Calculated properties

compound  symmetry  system  theory  ionization potential [eV]
ScHfTaO6  P42nm  (100) surface, 9.6 Å film  HSE  8.85
ordered Na0.8Li0.2I  Immm  (1 0 0) face, 8.9 Å film  r2SCAN+D4  5.95